First-principles data

According to rVV10, ordered Sn0.5Ge0.5Se (No. 26) has a length of lattice vector a of 4.088 Å, a cell parameter along the b axis of 4.559 Å and a unit-cell parameter c of 11.55 Å.